Simulation summary

## BaSrZr3O8 (Cm)
DFT-LDA results
remark: doubtful: it includes the strain energy of another functional's geometry
formation energy per atom: -3.70 eV/atom

## CaCu5As4 (P-3m1)
r2SCAN meta-GGA results
formation energy per atom: -0.19 eV/atom

## YNi7Al4 (Pm)
HSE06 hybrid DFT results
formation energy per atom: -0.50 eV/atom

## Mo<sub>2</sub>TaSe<sub>2</sub>Te<sub>4</sub> (P3m1, No. 156)
DFT-LDA results
remark: doubtful: it includes the strain energy of another functional's geometry
formation energy per atom: -0.46 eV/atom

## tantalum selenide (Ta<sub>5</sub>Se<sub>4</sub>) (I4/m, No. 87)
AM05 results
remark: doubtful: it includes the strain energy of another functional's geometry
formation energy per atom: -0.53 eV/atom

## magnesium mercury beryllium sulfide (MgHgBeS<sub>3</sub>) (P3m1, No. 156)
PET-MAD-S 1.6+D3(BJ) (machine-learned potential) results
formation energy per atom: -0.97 eV/atom

## Au2HfSSe2 (C2/m)
WC results
formation energy per atom: -0.60 eV/atom

## francium chromium fluoride (FrCrF<sub>6</sub>) (R-3m, No. 166), spins ferromagnetic
DFT (PBEsol) results
formation energy per atom: -2.49 eV/atom

## HfZrTiN2 (Cm)
MACE-MPA-0 (machine-learned potential) results
formation energy per atom: -1.49 eV/atom

## potassium thulium sulfide (KTmS<sub>2</sub>) (R-3m, No. 166)
PET-OMat-S (machine-learned potential) results
formation energy per atom: -1.89 eV/atom

## Ca2Pt2Pd2P3 (I-4m2)
DFT (PBEsol) results
formation energy per atom: -1.00 eV/atom

## InGaSTe (Ima2)
DFT-LDA results
remark: doubtful: it includes the strain energy of another functional's geometry
formation energy per atom: -0.24 eV/atom

## Y2InAlN4 (C2/m)
PET-OMat-S+D3(BJ) (machine-learned potential) results
formation energy per atom: -1.15 eV/atom

## intermetallic TaVPd<sub>10</sub> (C2/m, No. 12)
BEEF-vdW results
formation energy per atom: -0.28 eV/atom

## scandium tin selenide (Sc<sub>2</sub>SnSe) (Cmcm, No. 63)
DFT (PBEsol) results
formation energy per atom: -1.17 eV/atom

## RbKAuAs (P21/m)
SOGGA results
remark: doubtful: it includes the strain energy of another functional's geometry
formation energy per atom: -0.40 eV/atom

## NiLi8 (I4/mmm)
DFT (PBEsol) results
formation energy per atom: 0.07 eV/atom

## barium indium aluminum oxide (BaInAlO<sub>4</sub>) (I4mm, No. 107)
SCAN+rVV10 results
formation energy per atom: -2.60 eV/atom

## MgAgZn2Te4 (Ama2)
SOGGA results
formation energy per atom: -0.29 eV/atom

## ordered AgIn<sub>0.5</sub>Ga<sub>0.5</sub>O<sub>2</sub> (P-3m1, No. 164)
r2SCAN+D4 results
formation energy per atom: -1.35 eV/atom

## NiAg2Cu5 (Pmmm)
DFT-LDA results
remark: doubtful: it includes the strain energy of another functional's geometry
formation energy per atom: 0.16 eV/atom

## titanium niobium silicide (Ti<sub>3</sub>NbSi<sub>2</sub>) (Fmm2, No. 42)
PET-OMat-S (machine-learned potential) results
formation energy per atom: -0.68 eV/atom

## intermetallic VIr<sub>3</sub> (I4/mmm, No. 139)
DFT (PBEsol) results
formation energy per atom: -0.41 eV/atom

## vanadium zirconium platinum sulfide (VZrPt<sub>2</sub>S<sub>8</sub>) (P3m1, No. 156)
rev-vdW-DF2 results
formation energy per atom: -0.88 eV/atom